Computed values

[CCSD(T)//ωB97X-D3(BJ)] gaseous toluene: ionization energy without geometry relaxation = 9.01 eV, AIE = 8.81 eV
[r2SCAN-D4//ωB97X-D3(BJ)] gaseous SbI, name: antimony monoiodide (remark: not checked against measurements): ionization energy without geometry relaxation = 8.04 eV, AIE = 8.06 eV, EA_ad = 1.59 eV
[PBE0-D3(BJ)//ωB97X-D3(BJ)] gaseous BH(OEt), name: ethoxohydridoboron (remark: not checked against measurements): ionization energy without geometry relaxation = 7.93 eV, AIE = 6.28 eV, EA_ad = -0.02 eV, E(neutral) − E(anion) at the anion's equilibrium geometry = 0.26 eV
[r2SCAN-D4//ωB97X-D3(BJ)] gaseous Ru(CO)3(NMe3), name: tricarbonyl(trimethylamine)ruthenium (remark: not checked against measurements): ionization energy without geometry relaxation = 7.54 eV, AIE = 6.83 eV, VEA = 0.50 eV, EA_ad = 0.87 eV, E(neutral) − E(anion) at the anion's equilibrium geometry = 1.45 eV
[ωB97M-V//ωB97X-D3(BJ)] gaseous InMe3(thf), name: trimethyl(tetrahydrofuran)indium (remark: not checked against measurements): ionization energy without geometry relaxation = 8.45 eV, AIE = 7.30 eV
[r2SCAN-D4//ωB97X-D3(BJ)] gaseous RuCl(CO), name: carbonylchlororuthenium (remark: not checked against measurements; a ground state's spin is unsure): ionization energy without geometry relaxation = 9.29 eV, AIE = 8.51 eV, VEA = 2.35 eV, EA_ad = 2.58 eV
[PBE0-D3(BJ)//ωB97X-D3(BJ)] gaseous NiPr, name: isopropylnitrene (remark: not checked against measurements): ionization energy without geometry relaxation = 10.26 eV, ionization energy (adiabatic, cation rearranged) = 6.35 eV, VEA = 0.04 eV, E(neutral) − E(anion) at the anion's equilibrium geometry = 0.26 eV
[r2SCAN-D4//ωB97X-D3(BJ)] gaseous BMe(AsH3), name: (arsine)(methyl)boron (remark: not checked against measurements; a ground state's spin is unsure): ionization energy without geometry relaxation = 7.41 eV, AIE = 6.18 eV
[PBE0-D3(BJ)//ωB97X-D3(BJ)] gaseous Au(CO), name: carbonylgold (remark: not checked against measurements): ionization energy without geometry relaxation = 8.05 eV, AIE = 7.63 eV, VEA = 1.33 eV, EA_ad = 1.52 eV, E(neutral) − E(anion) at the anion's equilibrium geometry = 2.14 eV
[CCSD(T)//ωB97X-D3(BJ)] gaseous TaCl2(OMe), name: dichloro(methoxo)tantalum (remark: not checked against measurements): ionization energy without geometry relaxation = 7.00 eV, AIE = 6.91 eV, VEA = 0.60 eV, EA_ad = 0.85 eV, E(neutral) − E(anion) at the anion's equilibrium geometry = 1.21 eV
[PBE0-D3(BJ)//ωB97X-D3(BJ)] gaseous HfFCl, name: chlorofluorohafnium (remark: not checked against measurements): ionization energy without geometry relaxation = 7.93 eV, AIE = 7.45 eV, VEA = 1.03 eV, EA_ad = 1.13 eV, E(neutral) − E(anion) at the anion's equilibrium geometry = 1.34 eV
[PBE0-D3(BJ)//ωB97X-D3(BJ)] gaseous ScMe, name: methylscandium (remark: not checked against measurements; not a one-electron transition, so may not be a spectrum's first strong band): ionization energy without geometry relaxation = 6.08 eV